Computed values

Y4Al4O11 [P1] by DFT (r2SCAN) → lattice contribution to the thermal conductivity at 600 K, maximized over direction (Boltzmann equation, r2SCAN functional) 5.25 W/(m K)
InSiS3 [P-31m] by strained cells' stresses (r2SCAN) → longitudinal elastic modulus (AMSET input) 45 GPa